Computed values

We ran r2SCAN with semicore states on an O atom (bonded to 1 In, 1 Ga and 2 Zn at 1.88 to 2.29 Å) in amorphous InGaZnO₄ generated with a cooling rate of 3 K/ps (defect-free, quenched sample 3) (remark: such values missed their lab check; a learned potential made the glass) and found that its oxygen-17 quadrupolar coupling C_Q is 3.71 MHz.